Computed values

Formula	Space group	Case	Theory	Remark	Result
Ir2RhMg3Y2La	Amm2	Mössbauer hyperfine parameters of 193Ir	r²SCAN	-	quadrupolar splitting for Ir 2.59 mm/s; principal component of the electric field gradient at the iridium site 15.3 ×10²¹ V/m²; iridium electric field gradient (EFG) asymmetry parameter 0.78
GaAuCd2Te4	I-42m	-	r2SCAN+rVV10	-	principal component of the electric field gradient at the gold site 5.81 ×10²¹ V/m²; gold electric field gradient (EFG) asymmetry parameter 0.00; unsigned quadrupole coupling constant (QCC) of Au 76.8 MHz; maximum gold nuclear quadrupole resonance (NQR) frequency 38.4 MHz
Zn2MnGe	P4/mmm	-	r2SCAN + SOC	-	orbital contribution to the Mn magnetic moment with spins oriented along the c axis 0.015 μB; local orbital moment on Mn for spin quantisation along the a axis 0.018 μB
KSrHgI5	C2/c	-	r2SCAN+rVV10	-	principal component of the electric field gradient at the mercury site -7.11 ×10²¹ V/m²; mercury electric field gradient (EFG) asymmetry parameter 0.15; unsigned quadrupole coupling constant (QCC) of Hg 66.5 MHz; maximum mercury nuclear quadrupole resonance (NQR) frequency 33.4 MHz
AuMgLaP2	P3m1	-	r2SCAN + SOC	The undoped crystal's own electrons and holes change the coefficient by 10 μV/K or more up to 10¹⁸ per cm³ at 600 K and up to 10¹⁹ at 900 K, and the second set's often at heavier doping and lower temperature too. Those values hang on the gap, and on giving electrons and holes the same relaxation time. r2SCAN usually makes a gap too narrow. HSE06 gives these bands a gap of 0.81 eV	Seebeck coefficient S of the undoped material at 900 K 7 μV K⁻¹
MgTiCo2	Fm-3m	-	r²SCAN	-	antiferromagnetic transition temperature 409 K; T_ord (mean field) 497 K; TCW -118 K; magnon bandwidth W 426 meV; fastest spin-wave speed 120 km/s; velocity of the slowest spin waves 86 km/s
Pt2Rh8Cr	C2/m	-	r²SCAN	-	principal component of the electric field gradient at the platinum site -1.17 ×10²¹ V/m²; platinum electric field gradient (EFG) asymmetry parameter 0.27
ZnGeAsP	Cc	-	r²SCAN	-	rms atomic displacement of zinc per Cartesian direction at 0 K 0.046 angstrom; rms atomic displacement of germanium per Cartesian direction at 0 K 0.040 angstrom; rms atomic displacement of arsenic per Cartesian direction at 0 K 0.040 angstrom; rms atomic displacement of phosphorus per Cartesian direction at 0 K 0.047 angstrom
BeZn3S4	I-42m	interstitial Zn (Zn_i), at the defect's most favorable μ limit	r2SCAN with HSE06 band edges	further charges may be stable	defect formation energy ΔHD,q (q = +2, EF = EV) -1.46 eV
IrCd2Li3O6	C2/m	-	r²SCAN	-	principal component of the electric field gradient at the iridium site 5.62 ×10²¹ V/m²; iridium electric field gradient (EFG) asymmetry parameter 0.44; unsigned quadrupole coupling constant (QCC) of Ir 111 MHz; maximum iridium nuclear quadrupole resonance (NQR) frequency 57.2 MHz
C10H10AuN2S8	P-1	-	r2SCAN+rVV10	-	principal component of the electric field gradient at the gold site 14.9 ×10²¹ V/m²; gold electric field gradient (EFG) asymmetry parameter 0.55; unsigned quadrupole coupling constant (QCC) of Au 197 MHz; maximum gold nuclear quadrupole resonance (NQR) frequency 103 MHz
lutetium tantalate	I41/a	W substituting for Ta (WTa), at the defect's most favorable μ limit	r2SCAN with HSE06 band edges	-	defect formation energy ΔHD,q (q = +1, EF = EV) -3.49 eV; defect formation energy ΔHD,q (q = 0, EF = EV) 0.60 eV; defect formation energy ΔHD,q (q = -1, EF = EV) 5.27 eV